DFT results

r²SCAN+U gives CaCrLaO6Ti [P21] a lowest optical vibration of 92 cm⁻¹.